DFT results

Within HSEsol, the (100) surface of V5Al3 [I-4m2] (9.2 Å film) (remark: doubtful: it includes the strain energy of another functional's geometry) is found to have a surface formation energy of 2.66 J/m^2.
Within DFT (PBEsol), a (001)-oriented surface of In$_4$GaTe$_5$ [Immm] (10.8 Å slab) is found to have a surface formation energy of 0.39 J/m^2.
As measured, Au (fcc, Fm-3m) has a mean surface energy of 1.4 J/m² (solid surface tension). A (11-20)-oriented surface of 2H-Au (4.3 Å slab) was studied in DFT (r2SCAN) (remark: doubtful), where its surface formation energy equals 1.10 J/m^2.
A (010)-oriented surface of TaRh$_2$ [Cmmm] (11.9 Å slab) was studied in optB88-vdW, where its surface formation energy equals 2.91 J/m^2.
A (010)-oriented surface of InGa$_3$AlP$_5$ [Cm] (3.9 Å slab) was studied in DFT (r2SCAN), where its surface formation energy equals 0.69 J/m^2.
Within r²SCAN+D4, a (100)-oriented surface of Al$_5$P$_2$As$_3$ [C2] (17.7 Å slab) is found to have a surface formation energy of 1.80 J/m^2.
Within DFT (r2SCAN), a (11-20)-oriented surface of RbPtO$_6$I [P312] (7.8 Å slab) is found to have a surface formation energy of 1.05 J/m^2.
Within hybrid DFT (HSE06), a (311)-oriented surface of L12 VPt$_3$ (4.7 Å slab) (remark: doubtful: it includes the strain energy of another functional's geometry) is found to have a surface formation energy of 2.23 J/m^2.
A (10-10)-oriented surface of YCoGa [P-62m] (11.9 Å slab) was studied in DFT (PBEsol), where its surface formation energy equals 1.68 J/m^2.
The (010) surface of In2GaP2As [Cm] (4.1 Å film) was studied in DFT (r2SCAN), where its surface formation energy equals 0.55 J/m^2.
Within DFT (LDA), a (001)-oriented surface of RuAsTe [P2$_1$/c] (14.7 Å slab) (remark: doubtful: it includes the strain energy of another functional's geometry) is found to have a surface formation energy of 1.30 J/m^2.
A (110)-oriented surface of NbRuCu [I4mm] (9.1 Å slab) was studied in r²SCAN+D3(BJ)-ATM, where its surface formation energy equals 2.41 J/m^2.
Within PET-OMat-S (machine-learned potential), the (10-11) surface of BaFe2H6 [P6/mmm] (9.2 Å film) is found to have a surface formation energy of 0.56 J/m^2.
Within hybrid DFT (HSE06), a (100)-oriented surface of Al$_3$AsSb$_2$ [I-4m2] (8.5 Å slab) is found to have a surface formation energy of 0.65 J/m^2.
Within DFT (LDA), a (100)-oriented surface of Zn$_2$GaPN$_4$ [I-4] (11.1 Å slab) (remark: doubtful: it includes the strain energy of another functional's geometry) is found to have a surface formation energy of 3.04 J/m^2.
Within DFT (r2SCAN), the (010) surface of AgSbS2 [P2/c] (11.4 Å film) is found to have a surface formation energy of 0.20 J/m^2.